DFT results

DFT (r2SCAN) predicts that S substituting for C at the Si-core basal-plane 90° Shockley partial in SiC (P63mc) (4H polytype, Burgers vector 1/3⟨1-100⟩, line along ⟨11-20⟩, glide plane (0001), core structure: glide set, with the double-period reconstruction, one defect per 12.3 Å of line) has a distance from S to its nearest atom (in the bulk, charge +2) of 2.18 Å and a Löwdin charge of S (in the bulk, charge +2) of 0.00 e.